Computed values

crystal & case & functional & remark & result \\
\hline
Ga1 N1 & Ca substituting for Ga neighboring Si substituting for Ga, charge +1, spin 1/2, about C1 symmetry, nucleus: N with 3 Ga at 1.96 to 1.98 Å and 1 Ca at 2.26 Å, with the most spin & r2SCAN on HSE06 geometries & in a test radical the isotropic part was over 25% off the all-electron value & isotropic ¹⁴N hyperfine coupling a 43.8 MHz; axial ¹⁴N hyperfine coupling b (A∥ = a + 2b) 30.9 MHz \\
Al1 N1 & Na substituting for Al, charge 0, spin 1, about Cs symmetry, nucleus: N with 3 Al at 1.88 to 1.91 Å and 1 Na at 2.21 Å, with the most spin, mean of 2 alike & DD-PBE0 on HSE06 geometries & - & isotropic ¹⁴N hyperfine coupling a 9.85 MHz; axial ¹⁴N hyperfine coupling b (A∥ = a + 2b) 17.9 MHz; quadrupole coupling eQVzz/h of ¹⁴N 5.33 MHz; net spin on the atom (in its Voronoi cell) 0.757 electrons \\